{"formula": "Hf₂Ti₄CN₃", "sg": "C2", "xc": "r2SCAN+SOC", "mean atomic volume [Å³/atom]": 12.5}
{"formula": "LaYRu2Ge2Si4", "sg": "Amm2", "xc": "HISS", "mean atomic volume [Å³/atom]": 17.7}
{"formula": "CdAg₂TiS₄", "sg": "I-4", "xc": "PET-OMat-S (machine-learned potential)", "mean atomic volume [Å³/atom]": 23.8}
{"formula": "Ca₂MnI₆", "sg": "P-31m", "xc": "rVV10", "mean atomic volume [Å³/atom]": 38.0}
{"formula": "Mg₂HgZn₂Se₅", "sg": "R3m", "case": "under uniaxial strain of +3% in the [11-20] direction", "xc": "HSE06", "mean atomic volume [Å³/atom]": 25.9}
{"formula": "InAl₂GaAsBi₃", "sg": "Pm", "xc": "PBEsol", "mean atomic volume [Å³/atom]": 30.8}
{"formula": "ZrAl₂Si", "sg": "Cmcm", "xc": "AM05", "mean atomic volume [Å³/atom]": 16.5}
{"formula": "Y₂Ir₃Zn", "sg": "R-3m", "xc": "HSE06", "mean atomic volume [Å³/atom]": 17.7}